DFT results

formula; symmetry; method; remark; formation energy [eV per atom]
SnPb4Ge5; Imm2; PBEsol; -; 0.22
tetragonal CdBaSb₂; I4/mmm; SCAN; doubtful: it includes the strain energy of another functional's geometry; -0.71
monoclinic V₂TiHfO₈; Cm; PBEsol; -; -2.82
cubic PbAgLi₂; F-43m; PET-OMat-S (machine-learned potential); -; -0.29
monoclinic AlInO₃; Cm; SevenNet-l3i5 (machine-learned potential); -; -2.16
hexagonal TaTiC₂; P6₃mc; PET-MAD-S 1.6 (machine-learned potential); -; -0.43
cubic Ni₂Mn₂OF₆; Fd-3m; PBE+U; -; -2.40
trigonal Al₂B₄N₅P; P3m1; PET-MAD-S 1.6 (machine-learned potential); doubtful: it includes the strain energy of another functional's geometry; -0.45
LuTiSO6; P312; MACE-MPA-0 (machine-learned potential); -; -2.36
rhombohedral SnSiGe₂; R3m; r2SCAN; -; 0.09
monoclinic In₃Sb₃P₄As₂; Cm; r2SCAN; doubtful: it includes the strain energy of another functional's geometry; 0.04
tetragonal AgCs₂AsCl₆; P4/mmm; PBE; -; -1.33
Sn2Ge5Si5; P3m1; MACE-MPA-0 (machine-learned potential); -; 0.08
Tb4CoCd; F-43m; PBE; -; -0.24
tetragonal Pb₂SnGe₃; I-4m2; MACE-MPA-0 (machine-learned potential); -; 0.18
Cd4SSe2Te; P3m1; PBE; doubtful: it includes the strain energy of another functional's geometry; -0.56
monoclinic PbAg₂Te₃; Cc; MACE-MPA-0 (machine-learned potential); -; -0.10
monoclinic Ga₂Al₂SbAs₃; Pm; vdW-DF-cx; doubtful: it includes the strain energy of another functional's geometry; -0.33
rhombohedral Nb₃Ta₃Si₂; R32; MACE-MPA-0 (machine-learned potential); -; -0.37
Mo3ReS8; P-6m2; PBE+D3(BJ); -; -0.86
orthorhombic TaSiC₂; Pmm2; rSCAN; doubtful: it includes the strain energy of another functional's geometry; 0.46
hexagonal SnAgNa; P6₃/mmc; SevenNet-0 (machine-learned potential); -; -0.17
KNaGe7; P3m1; r2SCAN+SOC; doubtful: it includes the strain energy of another functional's geometry; 0.10
trigonal SnSi₇C₄; P3m1; rev-vdW-DF2; -; 0.13
orthorhombic AuLiAsCl; Pmmn; r2SCAN+SOC; doubtful: it includes the strain energy of another functional's geometry; -0.81
orthorhombic GaZn₂AgS₄; Pmn2₁; SevenNet-l3i5 (machine-learned potential); -; -0.65
VGe3; Pm-3n; r2SCAN; doubtful: it includes the strain energy of another functional's geometry; 0.27
hexagonal Cd₂Ti; P6₃/mmc; SevenNet-l3i5 (machine-learned potential); -; 0.17
orthorhombic NiPtGeSi; Pmc2₁; PBE; -; -0.46
AlBi2FeO6; R3; PBE; -; -1.63
Re3Mn3Pt2; P-6m2; revTPSS; doubtful: it includes the strain energy of another functional's geometry; -0.14
rhombohedral Zn₄CdSnO₆; R3; MS2; doubtful: it includes the strain energy of another functional's geometry; -1.32